Crystal  Symmetry  Case  Theory  Remark  Formation energy E_f [eV]
Li2NbSbO6  R3  neutral Li interstitial, 40-atom cell, from the pure elements  LAK  doubtful: it includes the strain energy of another functional's geometry  -0.62
hexagonal ordered Zr2Ga0.5Al0.5C  P-6m2  neutral Zr monovacancy (site 2 of 2), vs. pure elements, 32 atoms/cell  GGA-PBE  -  5.53
trigonal Cs3P2Cl9  P-3m1  neutral Cs monovacancy (site 2 of 2), vs. pure elements, 28 atoms/cell  r2SCAN+rVV10  doubtful: it includes the strain energy of another functional's geometry  4.96
monoclinic ordered Ga0.25Al0.75P0.5As0.5  Pm  neutral As-on-P antisite (next to 3 Al and 1 Ga), vs. pure elements, 32 atoms/cell  r2SCAN meta-GGA  doubtful: it includes the strain energy of another functional's geometry  0.17
Si2N2O  Cmc21  neutral Si interstitial, 30-atom cell, from the pure elements  GGA-PBEsol  -  5.08
orthorhombic Cu2ZnO4  Fddd  neutral Cu-on-Zn antisite, vs. pure elements, 28 atoms/cell  SevenNet-l3i5 (machine-learned potential)  -  1.96
tetragonal LaIrSi3  I4mm  neutral Ir monovacancy, vs. pure elements, 25 atoms/cell  r2SCAN+SOC  doubtful: it includes the strain energy of another functional's geometry  3.99
trigonal Hg6SSe2Te3  P3m1  neutral Se monovacancy (site 1 of 2), vs. pure elements, 36 atoms/cell  GGA-PBEsol  -  1.64